Simulation summary

With LDA + Landauer transport, we obtain for Σ3 (112)[1-10] symmetric tilt grain boundary of CsCl-structured NiAl with substitutional Co on Al sites (1.24 solute atoms per nm²) (remark: the same calculation in r2SCAN missed its lab check on pure metals' clean boundaries; the functionals differ widely on the added resistance; what a magnetic solute adds depends strongly on the functional; may not be converged) a solute contribution to the specific grain boundary resistance of 0.129 fΩ m², a RA product of 0.402 fΩ m², a mean electron reflectance of 29.7 % and a specific Landauer conductance (per unit area) of 0.7390 ×10¹⁵ S/m².